Computed values

compound	case	method	remark	work function Φ [eV]
WReS4	sheet, +2% uniaxial strain along a shortest lattice vector	DFT-PBEsol	-	4.3
MoReS₄	two-dimensional (2D) nanosheet, ε_biax = +1.5% in plane	DFT-PBE	-	4.4
C	two-dimensional (2D) nanosheet, ε_biax = +0.8% in plane	DFT-PBEsol	doubtful	4.4
FeI₂	two-dimensional (2D) nanosheet, ε_xx = +2%, other strain components zero, x ∥ shortest lattice vector	DFT-PBEsol	-	4.9